diffusion of Sn along the Cu(111)–α-Al2O3(0001) coincidence boundary, Al2O3 being Al-terminated, near-coincidence 13:4 cell, rotated through 13.9°, Al2O3 layer under -4.2% and -4.2% in-plane strain | RPBE (remark: the same calculation in r2SCAN missed its lab check; an idealized interface; the cell's two interfaces act on each other across the thin layer) | energy difference between substitutional Sn and the most stable state of Sn there: 0.29 eV